Simulation summary

Calculations on monoclinic Cu2TiZr (space group No. 8) (+1% uniaxial strain parallel to [001]) with DFT (LDA) yield a magnetic moment of 0.0 μ_B/atom.
With rev-vdW-DF2, we obtain for VMoCl4 (space group P2/m) (remark: doubtful) a magnetic moment of 0.3 μ_B/atom.
With DFT-PBEsol, we obtain for orthorhombic Co2RhRu (space group No. 65) (+0.8% (001) biaxial strain) a magnetic moment of 0.5 μ_B/atom.
With DFT-PBEsol, we obtain for trigonal RuTiZrSr3O9 (space group No. 156) (-2.4% uniaxial strain parallel to [0001]) a magnetic moment of 0.1 μ_B/atom.
With LAK, we obtain for orthorhombic Hf2FeLiO6 (space group No. 25) (pressure: 8 GPa) a magnetic moment of 0.5 μ_B/atom.
Calculations on monoclinic Co3IrSi4 (space group No. 6) with DFT-PBEsol yield a magnetic moment of 0.1 μ_B/atom.
With optB88-vdW, we obtain for trigonal BaMn2SbBi (space group No. 156) (cell parameters taken from CaMn2SbBi) a magnetic moment of 0.0 μ_B/atom.
Calculations on tetragonal bismuth iron oxide with vdW-DF-C09 yield a magnetic moment of 0.0 μ_B/atom. Experiment gives BiFeO3 (perovskite) a saturation moment per atom of 0.01 μB (in a saturating field, 5 K, weak ferromagnetism of canted antiferromagnet, epitaxial film, SQUID magnetometry).
With DFT-HSE06, we obtain for NiPS3 (space group C2/m) (-1% biaxial strain in the (001) plane) a magnetic moment of 0.0 μ_B/atom.
Calculations on rhombohedral PtCrRb4F12 (space group No. 166) (cell parameters taken from K4CrPtF12) with DFT-HSE06 yield a magnetic moment of 0.1 μ_B/atom.
With DFT-PBE, we obtain for a sheet of FeGa2S4 (remark: not the ground state) a magnetic moment of 0.5 μ_B/atom.
Calculations on a 2D slab of iron dichloride (FeCl2) (cell parameters taken from FeBr2) with DFT-r2SCAN yield a magnetic moment of 1.3 μ_B/atom.
With DFT-PBE, we obtain for hexagonal Fe6ZrSi6 (space group No. 191) (remark: doubtful) a magnetic moment of 0.0 μ_B/atom.
Calculations on orthorhombic V2GeO4F2 (space group No. 62) with DFT-HSE06 yield a magnetic moment of 0.4 μ_B/atom.
With DFT-r2SCAN, we obtain for Li2CuFeF7 (space group Imma) a magnetic moment of 0.4 μ_B/atom.
With DFT (LDA), we obtain for tetragonal NiMnS2 (space group No. 123) a magnetic moment of 0.9 μ_B/atom.